First-principles data

Bi3 O7 Sb1 [P$\bar{1}$], Mg-for-Bi substitution (MgBi) (6-fold site), sublattice concentration 1/12 by r²SCAN -> total magnetization of the cell 1 Bohr magnetons, maximum local spin moment 0.141 Bohr magnetons
In8 S1 Se3 Te4 [P3m1], Sb-for-Te substitution (SbTe) (site 1 of 4), sublattice concentration 1/12 by HLE16 (remark: doubtful: the moment doesn't fit the electron count, so bands are partly filled on this k-mesh) -> total magnetization of the cell 0.640 Bohr magnetons, maximum local spin moment 0.065 Bohr magnetons